First-principles data

hexagonal Zr2TiO3 [P-62m] by r2SCAN+U → volume per atom 12.1 Å³/atom
tetragonal PdGa2Te4 [I4/m] by r2SCANh → magnetic moment per atom 0.00 μB per atom
1T-stannic selenide, carriers: holes by PBEsol, with HSE06's band energies → acoustic-phonon contribution to the hole resistivity, to the nearest 5% 20 %, hole density-of-states effective mass (HSE06 bands) 3.27 m_0
CaIr5 [P6/mmm] by r2SCAN meta-GGA → volume per atom 17.3 Å³/atom
monoclinic GeSiS3 [P21/c] by r2SCAN+rVV10 → volume per atom 23.1 Å³/atom
trigonal Mg2As2Te2Se3 [P-3m1] by r2SCAN+rVV10 → magnetic moment per atom 0.00 μB per atom
monoclinic ZrTeSe2 [P21/m] by HSE06 hybrid DFT → calculated energy gap 0.12 eV
monoclinic Cu2NiSnO4 [P2/m], temperature: 300 by Boltzmann equation in r2SCAN+U (remark: without scattering by spins) → mean phonon thermal conductivity κ_ph at room temperature calculated using r2SCAN with a Hubbard U correction 19.8 W/m·K, smallest principal value of the lattice thermal conductivity tensor at room temperature from the Boltzmann transport equation with r²SCAN+U 13.10 W/m·K, ratio of maximum to minimum directional lattice thermal conductivity at room temperature from the Boltzmann transport equation with r2SCAN+U 2.37
tetragonal NaInTe2 [I4/mcm] by r2SCAN+rVV10 → formation energy from the elements -0.73 eV/atom
triclinic Sc7Ti4N12 [P1] by r2SCAN meta-GGA → volumetric mass density 4.41 g/cm^3, formation energy ΔE_cp relative to the most competing phases 32 meV/atom, cohesive energy per atom 6.53 eV/atom, electronic density of states at the Fermi level N(E_F) 0.13 per eV per atom
cubic ordered Sn0.5Ge0.5 [F-43m] by r2SCAN meta-GGA → magnetic moment per atom 0.00 μB per atom
trigonal Sc2Zr6TiC9 [P-31m], spin-orbit: if heavy by r2SCAN meta-GGA → 300 K resistivity of 8-nm-wide square nanowires from r2SCAN, corrected for spin-orbit interaction where applicable 31.0 μΩ·cm
GaSbHBr [P3m1] by r2SCAN+rVV10 → volume per atom 26.9 Å³/atom
rhombohedral ScWC2 [R-3m] by r2SCAN meta-GGA → current spin polarization (I_maj − I_min)/(I_maj + I_min) 0.00 %, lowest intraband plasma frequency over all polarization directions 4.98 eV, free-carrier plasma frequency along the direction where it is highest 5.34 eV, resistivity × mean free path (ρλ) 10.2 10⁻¹⁶ Ω m², ρ_0λ along the optimal transport axis 9.9 10⁻¹⁶ Ω m², ρ_0λ along the worst transport axis 10.7 10⁻¹⁶ Ω m²
Heusler TmPd2Sn by r2SCAN, from the optical spectrum → Drude plasma energy ħω_p 4.76 eV
OsBeGe [P3112], (11-21) surface by r2SCAN meta-GGA → vacuum work function 4.88 eV
hexagonal Cu3Ta7O19 [P63/m] by HSE06 hybrid DFT → calculated lowest direct bandgap 2.65 eV
tetragonal K4(O2)Br2 [I4/mmm] by r2SCAN+rVV10 → formation energy from the elements -1.59 eV/atom
orthorhombic Ba2Ag7 [Cmcm] by r2SCAN+rVV10 → formation energy from the elements -0.13 eV/atom
W3B4 [Cmmm] by DFT (PBEsol) → formation energy from the elements -0.23 eV/atom
rhombohedral ordered Ta0.5Nb0.5S2 [R3m] by r2SCAN, for the best-conducting or the mean polarisation → photon energy at which the interband ε_2 reaches 1 for the best-conducting or the mean polarization 1.77 eV, energy of the lowest-lying plasmon mode for the most conducting or the mean polarization 1.10 eV
CuMgF4 [Cmmm] by r2SCAN+U → calculated energy gap 2.49 eV
BeB7As7Te [Pmm2], temperature: 300 by r2SCAN meta-GGA → r2SCAN-BTE phonon thermal conductivity at room temperature, maximised over all directions 284.82 W/m·K, mean κ_lat at room temperature with no phonon–isotope scattering (r2SCAN phonon BTE) 234.90 W/m·K, four-phonon contribution to the total scattering rate of heat-carrying phonons at room temperature (BTE, r2SCAN) 14.8 %, phonon MFP at 50% of cumulative κ_L at room temperature from the Boltzmann transport equation with r2SCAN 374.5 nm, r2SCAN phonon thermal conductivity in the a direction at room temperature from Boltzmann transport theory 284.82 W/m·K, BTE-calculated b-direction phonon thermal conductivity κ_ph at room temperature in r2SCAN 272.13 W/m·K
CoFe2N3 [Imm2] by r2SCAN meta-GGA → volume per atom 10.5 Å³/atom
monoclinic BiMgBeO2(AsO4) [P21/c] by MPB, on r2SCAN with the gap of HSE06 → minimum wavelength for anomalous GVD in a waveguide 630 nm
rhombohedral ordered GeTe0.75Se0.25 [R3m] by r2SCAN+rVV10 → magnetic moment per atom 0.00 μB per atom
AgHgInSe3 [C2221], temperature: 600, bands: hse06, carriers: electrons, doping: 19 by r2SCAN's bands fitted to HSE06's (with spin-orbit coupling) → bandgap of the input band structure (HSE06 with SOC) 1.25 eV
cubic Ga4V2O11 [P213] by HSE06 hybrid DFT → calculated energy gap 4.28 eV
BeSiP2 [I-42d], (100) surface by r2SCAN meta-GGA → surface energy 1.36 J m⁻²
hexagonal PdAg [P63/mmc] by r2SCAN meta-GGA → B_0 142 GPa
tetragonal KCd2AlTe4 [I-42m] by r2SCAN meta-GGA → ε_∞ (r2SCAN) 7.29
orthorhombic Ti2Sn3O10 [Pca21] by r2SCAN meta-GGA → magnetic moment per atom 0.00 μB per atom